{"formula": "NH3 on hydroxyl-covered α-Al2O3 (0001) with μ1-OH and bridging OH densities of 5.1 and 5.1 nm⁻², respectively", "case": "molecular adsorption, coverage 0.73 nm⁻²", "xc": "r2SCAN+rVV10", "remark": "not checked against measurements; at best metastable, as a reacted form is lower in r2SCAN+rVV10; a bond of the surface opens", "adsorption energy (negative if bound) [eV]": -1.18}
{"formula": "adsorbed C2H6 on unpassivated Ge(100) with a p(2×2) buckled-dimer reconstruction", "case": "molecular adsorption, coverage 0.78 nm⁻²", "xc": "HSE06-D3//r2SCAN+rVV10", "remark": "the same calculation in r2SCAN+rVV10 missed its lab check", "adsorption energy (negative if bound) [eV]": -0.35}
{"formula": "adsorbed CO on CH3-terminated amorphous SiO2, with 4.1 CH3 per nm² bonded to surface Si", "case": "molecular adsorption, coverage 0.69 nm⁻²", "xc": "RPBE-D3//r2SCAN+rVV10", "remark": "not checked against measurements; one small patch, and a learned potential made the glass", "adsorption energy (negative if bound) [eV]": -0.23}
{"formula": "W(CO)6 adsorbed on freestanding monolayer h-BN", "case": "molecular adsorption, coverage 0.74 nm⁻²", "xc": "RPBE-D3//r2SCAN+rVV10", "remark": "not checked against measurements", "adsorption energy (negative if bound) [eV]": -0.36}
{"formula": "Mo((CH3)3CN)2(N(CH3)2)2 adsorbed on Si-terminated tetragonal MoSi2(112)", "xc": "optB88-vdW//rev-vdW-DF2", "remark": "the same calculation in rev-vdW-DF2 missed its lab check", "adsorption energy (negative if bound) [eV]": -3.25, "formation energy (against Mo(s), CH4(g), NH3(g) and H2(g)) [eV]": 6.87}
{"formula": "NH3 adsorbed on the bare (111) facet of Ir", "case": "molecular adsorption, coverage 0.98 nm⁻²", "xc": "RPA@PBEsol//r2SCAN+rVV10", "remark": "this method missed its lab check", "adsorption energy (negative if bound) [eV]": -1.17}
{"formula": "WBr5 adsorbed on Si-terminated t-WSi2(112)", "xc": "rev-vdW-DF2", "remark": "this method missed its lab check", "adsorption energy (negative if bound) [eV]": -3.42, "formation energy (against W(s), HBr(g) and H2(g)) [eV]": -4.33}
{"formula": "OsCp2 adsorbed on bare Cu(111)", "case": "molecular adsorption, coverage 1.14 nm⁻²", "xc": "rev-vdW-DF2", "remark": "the same calculation in r2SCAN+rVV10 missed its lab check", "adsorption energy (negative if bound) [eV]": -0.56}
{"formula": "SiH4(ad) on a Ru(0001) slab preloaded with 2.5 acac ligands per nm²", "case": "1.59 nm² cell, acac: acetylacetonate", "xc": "optB88-vdW//rev-vdW-DF2", "remark": "the same calculation in rev-vdW-DF2 missed its lab check on clean surfaces; an adsorbed state may be short-lived; only a state on top of the layer, and a chemisorbed one may have been missed; it may split as it lands", "adsorption energy (negative if bound) [eV]": -0.32}
{"formula": "surface-bound Al(N(CH3)2)3 on Al3Ti(110) with aluminum termination", "xc": "rev-vdW-DF2", "remark": "this method missed its lab check", "adsorption energy (negative if bound) [eV]": -2.68, "formation energy (against Al(s), CH4(g), NH3(g) and H2(g)) [eV]": 2.30}
{"formula": "hexafluoroacetylacetone (enol) adsorbed on amorphous Si2N2O with 1.7 NH2, 3.4 OH and 3.4 NH per nm²", "case": "molecular adsorption, coverage 0.85 nm⁻²", "xc": "HSE06-D3//r2SCAN+rVV10", "remark": "not checked against measurements; one small patch, and a learned potential made the glass; the surface is metastable, as it has a lower form; at best metastable, as a reacted form is lower in r2SCAN+rVV10", "adsorption energy (negative if bound) [eV]": -0.78}
{"formula": "atomic Cl adsorbed on Al/Ni-terminated NiAl(110) precovered with 8.5 Cl per nm²", "case": "0.94 nm² surface supercell", "xc": "optB88-vdW//rev-vdW-DF2", "remark": "the same calculation in rev-vdW-DF2 missed its lab check on clean surfaces", "adsorption energy (negative if bound) [eV]": -2.47, "change in adsorption energy from the clean surface (positive if weaker) [eV]": 0.82}
{"formula": "SiMe3Cl adsorbed on β-Si3N4(0001) with 6.0 OH and 6.0 NH per nm²", "case": "molecular adsorption, coverage 0.67 nm⁻²", "xc": "ωB97M-V//r2SCAN+rVV10", "remark": "not checked against measurements; the surface is metastable, as it has a lower form", "adsorption energy (negative if bound) [eV]": -0.51}
{"formula": "SiMe3F adsorbed on Si(100)-(2×1), with one OH and one H on each dimer, and every OH on the same side of the row", "case": "molecular adsorption, coverage 0.85 nm⁻²", "xc": "HSE06-D3//r2SCAN+rVV10", "remark": "not checked against measurements", "adsorption energy (negative if bound) [eV]": -0.49}
{"formula": "TaCl5/m-HfO2(-111), hydroxylated (terminal OH: 2.3 nm⁻², bridging OH: 2.3 nm⁻², H2O: 2.3 nm⁻²)", "case": "molecular adsorption, coverage 0.76 nm⁻²", "xc": "r2SCAN+rVV10", "remark": "not checked against measurements; a bond of the surface opens", "adsorption energy (negative if bound) [eV]": -2.62}
{"formula": "atomic N adsorbed on bare monoclinic ZrO2(-111)", "case": "coverage 0.75 per nm²", "xc": "ωB97M-V//r2SCAN+rVV10", "remark": "not checked against measurements; a bond of the surface opens", "adsorption energy (negative if bound) [eV]": -1.90, "adsorption energy (against half a free N2 molecule) [eV]": 3.10}
{"formula": "CH3C(CH2)NC(CH3)NCCH2* on the Ni-terminated δ-Ni2Si(100) surface (axes b < a < c)", "xc": "rev-vdW-DF2", "remark": "this method missed its lab check", "adsorption energy (negative if bound) [eV]": -3.56, "formation energy (against CH4(g), NH3(g) and H2(g)) [eV]": 6.90}
{"formula": "OH adsorbed on bare Pd(111)", "case": "coverage 0.95 per nm², intact", "xc": "vdW-DF2", "remark": "the same calculation in r2SCAN+rVV10 missed its lab check", "adsorption energy (negative if bound) [eV]": -2.36}
{"formula": "AlMe2Cl adsorbed on InP(100)-(2×2), ending in P dimers with one H each", "case": "coverage 0.72 per nm², intact", "xc": "RPBE-D3//r2SCAN+rVV10", "remark": "not checked against measurements; counts from the monomer, though the vapour can be largely dimers; at best metastable, as a reacted form is lower in r2SCAN+rVV10", "adsorption energy (negative if bound) [eV]": -1.27}
{"formula": "2,2,6,6-tetramethyl-3,5-heptanedione (enol) adsorbed on W(110), with half a layer of O in threefold hollows (2×1)", "case": "molecular adsorption, coverage 0.59 nm⁻²", "xc": "vdW-DF2", "remark": "not checked against measurements", "adsorption energy (negative if bound) [eV]": -0.84}
{"formula": "MeSO3H adsorbed on hydroxylated anatase TiO2(001), with 4.7 terminal OH per nm²", "case": "molecular adsorption, coverage 0.78 nm⁻²", "xc": "HSE06-D3//r2SCAN+rVV10", "remark": "not checked against measurements; the real surface's reconstruction is left out; at best metastable, as a reacted form is lower in r2SCAN+rVV10", "adsorption energy (negative if bound) [eV]": -1.11}
{"formula": "SiH3OC(CH3)(CHC(CH3)(O)) adsorbed on Si-terminated PtSi(011) (axes b < a < c)", "xc": "optB88-vdW//rev-vdW-DF2", "remark": "the same calculation in rev-vdW-DF2 missed its lab check; a lower, chelated state may have been missed", "adsorption energy (negative if bound) [eV]": -2.64, "formation energy (against CH4(g), H2O(g), SiH4(g) and H2(g)) [eV]": 2.36}
{"formula": "C2H4 adsorbed on TiN(111), with a full layer of O in the places of the next N, and H on one O in three", "case": "coverage 1.08 per nm², intact", "xc": "vdW-DF2", "remark": "not checked against measurements; an idealized termination", "adsorption energy (negative if bound) [eV]": -0.34}
{"formula": "SiH2Cl2 adsorbate on the Si termination of TiSi2(111) (C54 structure) with an existing bromine adlayer of 8.8 atoms nm⁻²", "case": "1.36 nm² surface supercell", "xc": "rev-vdW-DF2", "remark": "this method missed its lab check on clean surfaces; the surface itself rearranges; the layer rearranges into a lower form than its reference; the search may have missed a lower arrangement of the layer; may include a further rebuilding of the surface; the layer is metastable", "adsorption energy (negative if bound) [eV]": -0.30}
{"formula": "SiH2Cl2/CoSi2(111) (Si termination, SiCl precoverage 5.4 nm⁻²)", "case": "1.12 nm² surface supercell", "xc": "RPBE//rev-vdW-DF2", "remark": "the same calculation in rev-vdW-DF2 missed its lab check on clean surfaces", "adsorption energy (negative if bound) [eV]": 0.32, "change in adsorption energy from the clean surface (positive if weaker) [eV]": 0.14}
{"formula": "H2 on Mo(110) precovered with 1.1 ethylbenzene molecules per nm²", "case": "1.75 nm² cell, PhEt: ethylbenzene", "xc": "r2SCAN+rVV10//rev-vdW-DF2", "remark": "the same calculation in rev-vdW-DF2 missed its lab check on clean surfaces; it may split as it lands", "adsorption energy (negative if bound) [eV]": -0.47}
{"formula": "RuCp2 adsorbed on bare bixbyite In2O3(111)", "case": "coverage 0.56 per nm², intact", "xc": "r2SCAN+rVV10", "remark": "not checked against measurements", "adsorption energy (negative if bound) [eV]": -1.16}
{"formula": "Si0.5Ge0.5(100) with OH on each dimer's Si and H on its Ge, on alternate sides of the row, with adsorbed H2O2", "case": "molecular adsorption, coverage 0.82 nm⁻²", "xc": "rev-vdW-DF2//r2SCAN+rVV10", "remark": "not checked against measurements; one random arrangement of the alloy; at best metastable, as a reacted form is lower in r2SCAN+rVV10", "adsorption energy (negative if bound) [eV]": -0.66}
{"formula": "SiHCl3 adsorbate on Rh(211)", "xc": "RPBE//rev-vdW-DF2", "remark": "the same calculation in rev-vdW-DF2 missed its lab check; some starts fell apart, so it may be short-lived", "adsorption energy (negative if bound) [eV]": 0.13, "formation energy (against HCl(g), SiH4(g) and H2(g)) [eV]": -2.01}
{"formula": "NH3 adsorbed on the hydroxylated (10-10) surface of wurtzite ZnO carrying 3.0 terminal OH, 3.0 bridging OH and 3.0 H2O per nm²", "case": "molecular adsorption, coverage 0.75 nm⁻²", "xc": "RPBE-D3//r2SCAN+rVV10", "remark": "not checked against measurements", "adsorption energy (negative if bound) [eV]": -0.48}
{"formula": "Si2Cl6 adsorbed at the bare (110) facet of RuAl", "case": "molecular adsorption, coverage 1.00 nm⁻²", "xc": "rev-vdW-DF2", "remark": "the same calculation in r2SCAN+rVV10 missed its lab check; at best metastable, as a reacted form is lower in r2SCAN+rVV10", "adsorption energy (negative if bound) [eV]": -1.30}
{"formula": "Sc(MeCp)3 adsorbed on Al/Sc-terminated Al3Sc(111)", "xc": "r2SCAN+rVV10//rev-vdW-DF2", "remark": "the same calculation in rev-vdW-DF2 missed its lab check", "adsorption energy (negative if bound) [eV]": -1.64, "formation energy (against Sc(s), CH4(g) and H2(g)) [eV]": 16.78}